alpha-CF₄ (space group C2/c), at 1 GPa | HSE06+D3 | computed band gap 12.1 eV
WPd8 (space group I4/mmm), +3.6% shear strain between [100] and [001] | EAM (force field) | energy relative to the unstrained cell 3.752 meV/atom | shear stress 2.215 GPa
Ga7Bi3As2Sb2 (space group R3m) | PBEsol | energy of formation -0.1 eV per atom
Ag₁₃In₃ (space group Amm2), +2% uniaxial strain along [100] | HSE06 | density of states within about 0.4 eV of the Fermi level 0.253 states/eV per atom | energy relative to the unstrained cell 0.945 meV/atom | uniaxial stress, positive in tension 0.506 GPa
chalcopyrite CdSiAs₂, at 1 GPa | r2SCAN | volume 24 Å³ per atom
In₂Se (space group P-3m1) | HSE06 | density of states within about 0.2 eV of the Fermi level 0.250 states/eV per atom
Au₈Mg₃ (space group C2/m) | PBEsol | density of states within about 0.4 eV of the Fermi level 0.265 states/eV per atom | shear modulus (Hill average) 39.08 GPa | Young's modulus (Hill average) 106.7 GPa | Poisson's ratio (Hill average) 0.365 | longitudinal speed of sound in a polycrystal 3.539 km/s | transverse speed of sound in a polycrystal 1.631 km/s
Ti₂TaMoRh₂ (space group P4mm) | BLYP | density of states within about 0.2 eV of the Fermi level 1.009 states/eV per atom
Mg₄Zn₄S₇Se (space group P3m1) | HSE06 | computed smallest direct gap 3.136 eV
BaLaS₂Br (space group P4/nmm) | HSE06 | computed band gap 0.0 eV
NbW8 (space group I4/mmm) | rev-vdW-DF2 (remark: doubtful: it includes the strain energy of another functional's geometry) | energy of formation 0.0 eV per atom
TiRhCo₂ (space group P4/mmm) | mBEEF (remark: doubtful: a missing or small moment may come from starting with too little spin, or none) | energy of formation -0.4 eV per atom
Ca₂SnO₄ (space group I4/mmm), at 16 GPa | r2SCAN (remark: doubtful: two programs disagree under PBEsol) | elastic constant C11 388.1 GPa | Poisson's ratio (Hill average) 0.306 | longitudinal speed of sound in a polycrystal 8.095 km/s
Ta₂FeCo₂ (space group Immm) | SevenNet-l3i5 (machine-learned potential) (remark: without LO-TO splitting) | top optical phonon 346 cm⁻¹
Ba₂CN₂H₂ (space group P-3m1) | PET-OMat-S (machine-learned potential) (remark: without LO-TO splitting) | top optical phonon 2057 cm⁻¹
Sn₄N (space group Cmce) | LDA | density of states within about 0.2 eV of the Fermi level 0.396 states/eV per atom